DFT results

compound; case; method; remark; relative energy with respect to the ferroelectric Pca2_1 phase [meV per formula unit]
antipolar o-Hf0.5Zr0.5O2 (Pbca) doped with 3.12 cat.% Al and with H on 1.56% of the anion sites; stress-free, one quasi-random Zr16Hf15AlO63H cell; DFT-LDA; not checked against measurements; -10.1
Y/P co-doped tetragonal Hf0.5Zr0.5O2 (P42/nmc) with 6.25% Y and 6.25% P on the cation sites; stress-free, one quasi-random Hf14Zr14Y2P2O64 cell; r²SCAN; "the same calculation in r2SCAN+rVV10 missed its lab check; the tetragonal cell is distorted, and is tetragonal only on average"; -97.5
P21/c monoclinic phase of ZrO2 with Ca dopants on 3.12% of cation sites and Nb co-dopants on 6.25%; stress-free, one quasi-random Zr29Nb2CaO64 cell; r²SCAN; not checked against measurements; -46.6
aluminum-doped Hf0.25Zr0.75O2, monoclinic P21/c polymorph, 12.5% cation-site substitution, 3.12% of O sites vacant as compensation; stress-free, one quasi-random Zr21Hf7Al4O62 cell; HSE06 on r2SCAN+rVV10 geometries; "not checked against measurements; a more distorted form of the stress-free polar phase is lower"; -55.8
tetragonal (P42/nmc) HfO2 with Mg on 3.12% of the cation sites, compensating vacancies on 1.56% of the O sites and uncompensated vacancies on 1.56% of the O sites; stress-free, one quasi-random Hf31MgO62 cell; HSE06 on r2SCAN+rVV10 geometries; "the same calculation in r2SCAN+rVV10 missed its lab check; the tetragonal cell is distorted, and is tetragonal only on average"; 53.1
HfO2 in the antipolar Pbca structure, dual-substituted on the cation sublattice with 12.5% Al and 6.25% Mo; stress-free, one quasi-random Hf26Al4Mo2O64 cell; DFT-LDA; not checked against measurements; 11.8
HfO2 in the orthorhombic Pbcn structure with 6.25% Sr and 6.25% Mo substitution on the cation sublattice; stress-free, one quasi-random Hf28Sr2Mo2O64 cell; r²SCAN; not checked against measurements; -2.3
Tm-doped tetragonal (P42/nmc) ZrO2 with Tm on 12.5% of cation sites and compensating vacancies on 3.12% of O sites; stress-free, one quasi-random Zr28Tm4O62 cell; GGA-PBEsol; the same calculation in r2SCAN+rVV10 missed its lab check; -37.8
HfO2 in the orthorhombic Pbcn structure with 6.25% Ba and 12.5% Ta substitution on the cation sublattice; stress-free, one quasi-random Hf26Ta4Ba2O64 cell; r²SCAN; not checked against measurements; -48.6
Pr-doped tetragonal (P42/nmc) HfO2 with Pr on 6.25% of cation sites and compensating vacancies on 1.56% of O sites; stress-free, one quasi-random Hf30Pr2O63 cell; r²SCAN; "the same calculation in r2SCAN+rVV10 missed its lab check; the tetragonal cell is distorted, and is tetragonal only on average"; 32.9
monoclinic (P21/c) Hf0.5Zr0.5O2 with S on 6.25% of the anion sites; stress-free, one quasi-random Hf16Zr16O60S4 cell; DFT-LDA; not checked against measurements; -60.7
monoclinic (P21/c) Hf0.5Zr0.5O2 with La on 3.12% and Gd on 3.12% of cation sites and compensating vacancies on 1.56% of O sites; stress-free, one quasi-random Hf15Zr15LaGdO63 cell; r²SCAN; not checked against measurements; -35.5